Calculated properties

Calculations on tetragonal Ta-Al compound Ta<sub>2</sub>Al(001) [I4<sub>1</sub>/amd] (slab thickness = 6.5 Å) with r2SCAN+SOC yield a work function of 4.58 eV.